Calculated properties

1. PbZrF6 (space group No. 67), (1 1 1) face, a half layer of F termination above F, a half layer of F and Pb: DFT (r2SCAN) displacement of surface fluorine atoms away from the middle of the slab -0.04 Å
2. NbGa2Al (space group I-4m2), (101) surface, ending in Ga over Al: DFT (r2SCAN) vacuum work function 4.21 eV
3. Co2MnAl (space group Fm-3m), neutral Mn vacancy, Mn-rich: DFT (r2SCAN) (remark: ends as Co on Mn's site beside a vacancy of Co) defect formation energy 1.75 eV
4. Tb2CuGe4O12 (space group P-1), (111) surface, ending in GeO over O, from the bulk band edges: DFT (r2SCAN) (remark: 4f levels left out) EA 5.25 eV